DFT results

[r2SCAN+rVV10//rev-vdW-DF2] dissociation of adsorbed Al(CH3)3 to adsorbed Al(CH3)2 and CH3 on the Mo(321) surface with (CH3)3CN preadsorbed at a coverage of 3.0 nm⁻², in-plane cell area 1.67 nm² (remark: the same calculation in rev-vdW-DF2 missed its lab check on clean surfaces' barriers; the layer has a lower arrangement that the search missed; the layer rearranges into a higher form than its reference, and a lower one may exist; the search may have missed a lower arrangement of the layer; the clean surface's cell may differ in width; the clean surface's value is doubtful): energy of the transition state less that on the clean surface, both relative to the gas = 1.57 eV
[RPBE//rev-vdW-DF2] CO2* dissociation to CO* + O* on O/Ir(211) with an initial coverage of 9.1 O atoms/nm², in-plane cell area 1.09 nm² (remark: the layer has a lower arrangement that the search missed; the layer rearranges into a higher form than its reference, and a lower one may exist; the search may have missed a lower arrangement of the layer; it binds differently on the clean surface): energy of the transition state less that on the clean surface, both relative to the gas = 1.77 eV